Calculated properties

HSE06 hybrid DFT predicts that PtAu2Al (I-4m2) (remark: without LO-TO splitting) has an ω_max(Γ) of 176 cm⁻¹. HSE12s gives rhombohedral Ge3Bi2Se2Te4 (R3m) (remark: doubtful: the gap is so narrow that the bands may be crossed or inverted) a calculated energy band gap of 0.12 eV.